* Mn2Fe2Co (space group R-3m), (02-21) surface: r²SCAN γ_surf 2.09 J/m²
* Mn2Te2Se (space group C2/m): r2SCAN+rVV10 calculated density 6.16 g/cm³, ΔE vs. competing phases 52 meV atom⁻¹, cohesive energy 3.49 eV/atom, total density of states (TDOS) at E_F 0.37 per eV per atom
* Mg3O2(SeO3) (space group P-1): PET-MAD, harmonic, on a structure that the potential relaxed and DFT didn't lowest zone-center optical phonon frequency (MLIP, imaginary shown as negative) 25 cm⁻¹, maximum phonon frequency at Γ from a machine-learned interatomic potential (no NAC) 794 cm⁻¹, lowest vibrational wavenumber among modes that double the unit cell (machine-learned force field, negative when imaginary) 12 cm⁻¹, MLIP minimum phonon frequency ω_min (negative if imaginary, otherwise 0) 0 cm⁻¹, phonon ω_max (MLIP) 823 cm⁻¹, ⟨ω_ph⟩ (ML potential) 382 cm⁻¹
* CaBe3O4 (space group Ama2): HSE06 calculated smallest direct gap 5.91 eV, calculated density 2.83 g/cm³, ΔE vs. competing phases 55 meV atom⁻¹